Computed values

Calculations on P on C's site next to Ti on Si's site in 4H-SiC (P63mc) (4H polytype, charge 0, spin 1/2, on the quasi-cubic site of C and the quasi-cubic site of Si, about Cs symmetry, nucleus: C with 3 Si at 1.83 to 1.86 Å and 1 Ti at 1.97 Å, 1.97 Å from the atom with the most spin) with HSE06 (remark: not fully relaxed) yield a principal ¹³C hyperfine coupling constant of smallest magnitude of -7.56 MHz, a middle principal component of the carbon-13 HFC tensor (ordered by magnitude) of -9.45 MHz, a largest-magnitude principal component of the carbon-13 HFC tensor of -10.4 MHz and a core contribution to A_iso(¹³C) of 2.74 MHz.